Computed values

formula  case  functional  remark  stable charge with the Fermi level at the VBM of amorphous HfO2 [e]  stable charge with the Fermi level at the CBM of amorphous HfO2 [e]
near-interfacial O_i defect in an a-HfO2/a-Al2O3 stack  0.9 Å into the amorphous HfO2 from interface 1, bonded to 1 Hf + 1 O at charge +2, bonded to 2 Al + 1 Hf at charge -2  DFT (r2SCAN)  one site in one model; shallow levels aren't counted; includes a wider rearrangement of the stack; its depth differs with its charge  2  -2
V_O complex with 2 N replacing 2 neighboring O, near the a-HfO2/a-SiO2 interface  0.3 Å into the amorphous HfO2 from interface 1  TASK  one site in one model; shallow levels aren't counted; involves a charge at which two N have bonded as N2 or its anion; the defect moves or rebonds away from this site; includes a wider rearrangement of the stack  6  -2